First-principles data

Formula, Symmetry, Method, Result
PdTl₂Na₂O₆, No. 12, DFT-r2SCAN, EFG tensor eigenvalue Vzz for Na -1.29 ×10²¹ V/m²; asymmetry parameter of the electric field gradient at Na 0.19; Na quadrupolar coupling magnitude 3.24 MHz; highest nuclear quadrupole resonance frequency of sodium 1.63 MHz; EFG tensor eigenvalue Vzz for Tl 19.6 ×10²¹ V/m²; asymmetry parameter of the electric field gradient at Tl 0.19
In₂RhNiLa₆, No. 2, DFT-r2SCAN, EFG tensor eigenvalue Vzz for Ni -10.2 ×10²¹ V/m²; asymmetry parameter of the electric field gradient at Ni 0.31; Ni quadrupolar coupling magnitude 39.9 MHz; highest nuclear quadrupole resonance frequency of nickel 20.3 MHz; EFG tensor eigenvalue Vzz for Rh 2.68 ×10²¹ V/m²; asymmetry parameter of the electric field gradient at Rh 0.32
RuFeSc, No. 74, DFT-r2SCAN, EFG tensor eigenvalue Vzz for Ru -5.45 ×10²¹ V/m²; asymmetry parameter of the electric field gradient at Ru 0.27; Ru quadrupolar coupling magnitude 60.6 MHz; highest nuclear quadrupole resonance frequency of ruthenium 17.9 MHz
CuTh₂C₂, No. 139, DFT-r2SCAN, EFG tensor eigenvalue Vzz for Th 60.1 ×10²¹ V/m²; asymmetry parameter of the electric field gradient at Th 0.00; Th quadrupolar coupling magnitude 4520 MHz; highest nuclear quadrupole resonance frequency of thorium 1356 MHz; EFG tensor eigenvalue Vzz for Cu -9.93 ×10²¹ V/m²; asymmetry parameter of the electric field gradient at Cu 0.00